* Al₆VNb (P4/mmm, no. 123): r2SCAN-L electronic density of states near the Fermi level (within about 0.2 eV) 0.187 states/eV per atom
* PbGe₇ (P3m1, no. 156): GFN1-xTB (tight binding) electronic density of states near the Fermi level (within about 0.2 eV) 0.118 states/eV per atom
* TiS₂ (P4₂/mnm, no. 136), at a pressure of 6 GPa: optB86b-vdW electronic density of states near the Fermi level (within about 0.2 eV) 0.153 states/eV per atom
* Ga₆ZnCa (P4/mmm, no. 123): r2SCAN+D3(BJ) electronic density of states near the Fermi level (within about 0.2 eV) 0.302 states/eV per atom
* NbS (I4₁md, no. 109): WC electronic density of states near the Fermi level (within about 0.2 eV) 0.578 states/eV per atom, avg. Fermi velocity v_F 4.519 10⁵ m/s
* CuNiYMg (F-43m, no. 216): HSE06 hybrid DFT electronic density of states near the Fermi level (within about 0.2 eV) 0.605 states/eV per atom, avg. Fermi velocity v_F 6.207 10⁵ m/s
* CuLa₃Ge₃ (Imm2, no. 44), (001)-plane biaxial strain: -2%: BLYP electronic density of states near the Fermi level (within about 0.2 eV) 0.778 states/eV per atom
* D019 Mn₃Ge, (11-20)-plane biaxial strain: -2.4%: r2SCAN+rVV10 electronic density of states near the Fermi level (within about 0.2 eV) 0.600 states/eV per atom, DOS spin polarization near E_F -8.89 %, largest atomic spin magnetic moment 3.421 μB [experiment: unstrained Mn3Ge (D0_19, P63/mmc): ordered moment = 2.4 μB (for Mn, 77 K, composition Mn3.4Ge)]
* RuNb₂ (P-3m1, no. 164): vdW-DF-cx+SOC electronic density of states near the Fermi level (within about 0.2 eV) 0.501 states/eV per atom
* La2Rh3Pt (R-3m): HISS+SOC electronic density of states near the Fermi level (within about 0.2 eV) 0.456 states/eV per atom
* GaTi₂B₆ (R-3m, no. 166): SCAN electronic density of states near the Fermi level (within about 0.2 eV) 0.186 states/eV per atom
* CuAgBa₂ (P4/mmm, no. 123): DFT-LDA electronic density of states near the Fermi level (within about 0.2 eV) 0.925 states/eV per atom
* D019 Al₃Y: HSE06 hybrid DFT (remark: doubtful) electronic density of states near the Fermi level (within about 0.2 eV) 0.273 states/eV per atom
* ZnBa (Cmcm, no. 63): N12 electronic density of states near the Fermi level (within about 0.2 eV) 0.889 states/eV per atom, avg. Fermi velocity v_F 2.895 10⁵ m/s
* AlAu₃ (P4/mmm, no. 123): DFT (PBEsol) electronic density of states near the Fermi level (within about 0.2 eV) 0.332 states/eV per atom, unscreened plasma energy averaged over polarisation directions 7.990 eV, ħω_p,ab 8.010 eV, intraband plasma frequency ω_p (E ∥ c) 7.949 eV, (ρλ)_avg over directions 8.786 10⁻¹⁶ Ω m², basal-plane ρλ 8.704 10⁻¹⁶ Ω m²
* Cd₃Pt (P4/mmm, no. 123), lattice parameters set to PtAu₃ values: HSE12s electronic density of states near the Fermi level (within about 0.2 eV) 0.268 states/eV per atom
* AlTiSc₂N (P4/mmm, no. 123): r2SCAN meta-GGA electronic density of states near the Fermi level (within about 0.2 eV) 0.644 states/eV per atom, unscreened plasma energy averaged over polarisation directions 3.714 eV, ħω_p,ab 3.692 eV, intraband plasma frequency ω_p (E ∥ c) 3.756 eV, (ρλ)_avg over directions 13.11 10⁻¹⁶ Ω m², basal-plane ρλ 13.26 10⁻¹⁶ Ω m²
* Zr2Pt3In2 (R-3m): BEEF-vdW electronic density of states near the Fermi level (within about 0.2 eV) 0.585 states/eV per atom
* Ti₂ZrWN₄ (Pmm2, no. 25): mBEEF electronic density of states near the Fermi level (within about 0.2 eV) 0.468 states/eV per atom
* Pd3Sn (Pmmn): AM05 electronic density of states near the Fermi level (within about 0.2 eV) 0.388 states/eV per atom
* InPtMg (I4mm, no. 107): HSE06 hybrid DFT electronic density of states near the Fermi level (within about 0.2 eV) 0.255 states/eV per atom, avg. Fermi velocity v_F 10.08 10⁵ m/s
* Ru2AuGa4 (I4/mmm): rev-vdW-DF2 electronic density of states near the Fermi level (within about 0.2 eV) 0.516 states/eV per atom
* Sn2PbSi (P-6m2): r2SCAN+SOC electronic density of states near the Fermi level (within about 0.2 eV) 0.168 states/eV per atom
* B2 AlRu (Pm-3m, no. 221): DFT (PBEsol) electronic density of states near the Fermi level (within about 0.2 eV) 0.779 states/eV per atom, avg. Fermi velocity v_F 5.674 10⁵ m/s, unscreened plasma energy averaged over polarisation directions 7.890 eV, (ρλ)_avg over directions 5.513 10⁻¹⁶ Ω m²
* Cu₂AgSbTe₄ (I-42m, no. 121): TASK electronic density of states near the Fermi level (within about 0.2 eV) 0.130 states/eV per atom
* Ru₂YSiP (I4mm, no. 107), lattice parameters set to YFe₂SiP values: HSE06 hybrid DFT electronic density of states near the Fermi level (within about 0.2 eV) 0.252 states/eV per atom
* Cu₃PdHf₂ (P4mm, no. 99): WC electronic density of states near the Fermi level (within about 0.2 eV) 0.445 states/eV per atom
* Al₂VNb (I4/mmm, no. 139): WC electronic density of states near the Fermi level (within about 0.2 eV) 0.648 states/eV per atom, avg. Fermi velocity v_F 4.474 10⁵ m/s
* In₂AuPd₂ (P3m1, no. 156): HSE06 hybrid DFT electronic density of states near the Fermi level (within about 0.2 eV) 0.342 states/eV per atom
* Zn₃InAu₂ (P-4m2, no. 115), lattice parameters set to Au₂InAl₃ values: SOGGA electronic density of states near the Fermi level (within about 0.2 eV) 0.336 states/eV per atom
* SnSc₂Se (R-3m, no. 166): DFT-LDA electronic density of states near the Fermi level (within about 0.2 eV) 0.703 states/eV per atom, avg. Fermi velocity v_F 2.748 10⁵ m/s, arithmetic mean of the Voigt and Reuss shear moduli 19.49 GPa, isotropic Young's modulus in the Voigt–Reuss–Hill (VRH) scheme 54.23 GPa, second-order elastic constant C11 99.12 GPa, second-order elastic constant C12 61.85 GPa
* Si₂Se₃ (R-3m, no. 166): mBEEF electronic density of states near the Fermi level (within about 0.2 eV) 0.245 states/eV per atom